Formula	Space group	System	Functional	Remark	Result
YMnCo	Imma	+2% biaxial strain in the (001) plane	PBEsol	-	longest Co–neighbour distance in the first coordination sphere 3.034 Å; out-of-plane strain normal to (001) -2.017 %
TiVCo2Si2	P21/m	+1% biaxial strain in the (001) plane	LDA	-	longest Co–neighbour distance in the first coordination sphere 2.297 Å; out-of-plane strain normal to (001) -0.762 %
monoclinic IrCo	Pm	(010) biaxial strain, ε = -1%	PBE	-	longest Co–neighbour distance in the first coordination sphere 2.704 Å; out-of-plane strain normal to (010) 0.569 %
CoNi2CuAl4	Pmmm	-0.75% uniaxial strain along [001]	PBEsol	-	longest Co–neighbour distance in the first coordination sphere 2.475 Å
Co2NiSn2S2	C2/m	-2.25% biaxial strain in the (001) plane	PBE	-	longest Co–neighbour distance in the first coordination sphere 2.167 Å; out-of-plane strain normal to (001) 2.091 %
monoclinic Ba2H6CoO6	P2_1/c	(010) biaxial strain, ε = +2.4%	PBE	-	longest Co–neighbour distance in the first coordination sphere 2.133 Å; out-of-plane strain normal to (010) -2.299 %
Co2Al5	C2/m	+2.4% biaxial strain in the (100) plane	LDA	-	longest Co–neighbour distance in the first coordination sphere 2.734 Å; out-of-plane strain normal to (100) -2.248 %
VCoSi	Pnma	-2% biaxial strain in the (100) plane	PBE	-	longest Co–neighbour distance in the first coordination sphere 2.300 Å; out-of-plane strain normal to (100) 1.780 %
orthorhombic CoNi3B2	Fmm2	-	PBE	-	longest Co–neighbour distance in the first coordination sphere 2.712 Å
orthorhombic Co3PdB2	Fmm2	-1.5% uniaxial strain parallel to [001]	PBEsol	-	longest Co–neighbour distance in the first coordination sphere 2.787 Å; mean strain normal to the load axis 0.586 %
monoclinic CoPdSi2	P2_1	-2.4% uniaxial strain parallel to [100]	PBEsol	-	longest Co–neighbour distance in the first coordination sphere 2.881 Å; mean strain normal to the load axis 0.964 %
RuCo3Si8	Cmmm	-	PBE	-	longest Co–neighbour distance in the first coordination sphere 2.358 Å
monoclinic VCo2NiSi2	P2_1/m	+1% uniaxial strain parallel to [001]	PBEsol	-	longest Co–neighbour distance in the first coordination sphere 2.762 Å; mean strain normal to the load axis -0.375 %
monoclinic IrCoSi2	P2_1	(001) biaxial strain, ε = +2.4%	PBEsol	-	longest Co–neighbour distance in the first coordination sphere 2.944 Å; out-of-plane strain normal to (001) -2.635 %
MnFePtCo5	Pmmm	-2.4% uniaxial strain along [001]	PBEsol	-	longest Co–neighbour distance in the first coordination sphere 2.633 Å; mean strain normal to the load axis 0.491 %
Co3Ni5Si8	Pm	+2% uniaxial strain along [001]	PBE	-	longest Co–neighbour distance in the first coordination sphere 2.767 Å; mean strain normal to the load axis -0.737 %
Fe3CoNi8	Pmmm	-	PBEsol	-	longest Co–neighbour distance in the first coordination sphere 2.470 Å
monoclinic ordered CoGe0.5Si0.5	P2_1	-1% uniaxial strain parallel to [001]	PBE	-	longest Co–neighbour distance in the first coordination sphere 2.878 Å; mean strain normal to the load axis 0.284 %
CoPd	C2/m	-1% biaxial strain in the (100) plane	PBE	-	longest Co–neighbour distance in the first coordination sphere 3.012 Å; out-of-plane strain normal to (100) 0.768 %
orthorhombic La2Co3	Cmce	-	PBE	-	longest Co–neighbour distance in the first coordination sphere 2.457 Å
monoclinic CoFe	C2/m	+4.5% uniaxial strain parallel to [010]	PBE	-	longest Co–neighbour distance in the first coordination sphere 2.509 Å; mean strain normal to the load axis -1.113 %
orthorhombic RhCo11	Pmm2	external pressure of 20 GPa	PBEsol	-	longest Co–neighbour distance in the first coordination sphere 2.465 Å; volume strain εV -6.862 %
orthorhombic Ru2CoCu	Pmmm	(001) biaxial strain, ε = -3%	PBEsol	doubtful	longest Co–neighbour distance in the first coordination sphere 2.668 Å; out-of-plane strain normal to (001) 3.935 %
orthorhombic Co3Ir	Pmm2	(001) biaxial strain, ε = +2%	PBE	-	longest Co–neighbour distance in the first coordination sphere 2.662 Å; out-of-plane strain normal to (001) -1.424 %
monoclinic Sc3CoBC3	Cm	+1.5% uniaxial strain parallel to [100]	PBE	-	longest Co–neighbour distance in the first coordination sphere 2.211 Å; mean strain normal to the load axis -0.339 %
orthorhombic CoNiCuAl3	Cmcm	external pressure of 6 GPa	r²SCAN	-	longest Co–neighbour distance in the first coordination sphere 2.908 Å; volume strain εV -3.431 %
orthorhombic Co7Cu3	Amm2	+2% uniaxial strain parallel to [010]	PBEsol	-	longest Co–neighbour distance in the first coordination sphere 2.555 Å; mean strain normal to the load axis -0.588 %
monoclinic PdPtCo2O4	C2/m	(100) biaxial strain, ε = -3%	PBEsol	-	longest Co–neighbour distance in the first coordination sphere 1.870 Å; out-of-plane strain normal to (100) 1.710 %
orthorhombic Fe3CoPd4Ni4	Pmm2	(001) biaxial strain, ε = -0.8%	PBEsol	-	longest Co–neighbour distance in the first coordination sphere 2.566 Å; out-of-plane strain normal to (001) 0.833 %
orthorhombic Fe3Co5	Pmm2	-	PBEsol	doubtful	longest Co–neighbour distance in the first coordination sphere 2.453 Å
monoclinic Co3Ni2Si10	C2/m	(001) biaxial strain, ε = -1.5%	PBEsol	-	longest Co–neighbour distance in the first coordination sphere 2.301 Å; out-of-plane strain normal to (001) 1.469 %
orthorhombic VCoAg	Imm2	(001) biaxial strain, ε = +3%	PBE	doubtful	longest Co–neighbour distance in the first coordination sphere 2.433 Å; out-of-plane strain normal to (001) -3.486 %